Calculated properties

compound & symmetry & method & remark & result \\
\hline
Ru$_{2}$Si & Pnma, orthorhombic & r2SCAN + SOC + Boltzmann transport & the same calculation in r2SCAN missed its lab check; the mean free path is too short for Boltzmann transport to be reliable & phonon-limited electrical resistivity along a at 295 K 62.4 uOhm cm; electron-phonon resistivity at 295 K along [010] 26.7 uOhm cm; ρ$_{c}$(295 K), phonon-limited 55.3 uOhm cm; direction-averaged phonon-limited resistivity at 295 K 41.9 uOhm cm \\
Au$_{2}$La & P6/mmm, hexagonal & RPBE + Boltzmann transport with electron-phonon scattering & the same calculation in r2SCAN missed its lab check; the lattice has imaginary phonons at 295 K in one or more functionals; the phonons aren't converged & phonon-limited electrical resistivity along a at 295 K 30.5 uOhm cm; ρ$_{c}$(295 K), phonon-limited 43.5 uOhm cm; 295 K lattice-scattering resistivity ρ$_{ph}$ (harmonic mean over the three principal axes) 33.8 uOhm cm; phonon-limited electron mean free path at 295 K, calculated as ρλ divided by the phonon-limited resistivity 3.78 nm \\
Au & - & r2SCAN + SOC + Boltzmann transport & - & phonon-limited electrical resistivity at 295 K 3.27 uOhm cm; phonon-limited electrical resistivity at 373 K 4.15 uOhm cm; phonon-limited electrical resistivity at 673 K 7.52 uOhm cm \\
TiRh3 & Pm-3m & RPBE + Boltzmann transport with electron-phonon scattering & the same calculation in r2SCAN missed its lab check & phonon-limited electrical resistivity at 295 K 13.8 uOhm cm; phonon-limited electron mean free path at 295 K, calculated as ρλ divided by the phonon-limited resistivity 5.17 nm \\